Calculated properties

We ran ωB97M-V//ωB97X-D3(BJ) on the gas-phase dissociative electron attachment e⁻ + WO(NMe2)2 → WO(NMe2) + NMe2⁻ (remark: not checked against measurements) and found that its Eth (thermochemical, 0 K) is 3.74 eV.

When the gas-phase DEA reaction GeI2 + e⁻ → GeI + I⁻ is calculated with B2GP-PLYP-D3(BJ)//ωB97X-D3(BJ) (remark: not checked against measurements), the Eth (thermochemical, 0 K) is -0.20 eV.

When the gas-phase dissociative ionization e⁻ + TaCl3I → TaCl3 + I⁺ + 2 e⁻ is calculated with ωB97M-V//ωB97X-D3(BJ) (remark: not checked against measurements; includes a large, rough spin-orbit shift; a ground state's spin is unsure; spin-contaminated), the Eth (thermochemical, 0 K) is 13.06 eV.

We ran r2SCAN-D4//ωB97X-D3(BJ) on the gas-phase DEA reaction SiHF2Br + e⁻ → SiHF2 + Br⁻ (remark: not checked against measurements) and found that its Eth (thermochemical, 0 K) is 0.84 eV.

We ran PBE0-D3(BJ)//ωB97X-D3(BJ) on H atom elimination from AsH(NH2) upon gas-phase electron capture to leave the As(NH2)⁻ anion (remark: not checked against measurements) and found that its Eth (thermochemical, 0 K) is 2.17 eV.

When the gas-phase dissociative ionization e⁻ + GeMeEt → GeMe⁺ + C2H5 + 2 e⁻ is calculated with PBE0-D3(BJ)//ωB97X-D3(BJ) (remark: not checked against measurements), the Eth (thermochemical, 0 K) is 9.49 eV.

We ran PBE0-D3(BJ)//ωB97X-D3(BJ) on the gas-phase ion-pair formation e⁻ + CuCp(thf) → CuCp⁻ + THF⁺ + e⁻ (thf: tetrahydrofuran) (remark: not checked against measurements; a structure keeps a stray imaginary mode) and found that its Eth (thermochemical, 0 K) is 9.26 eV.

When the gas-phase dissociative electron attachment e⁻ + Co(CO)2(NO)(N2) → Co(CO)(NO)(N2)⁻ + CO is calculated with PBE0-D3(BJ)//ωB97X-D3(BJ) (remark: not checked against measurements; the double hybrid and the other functionals disagree), the Eth (thermochemical, 0 K) is -0.12 eV.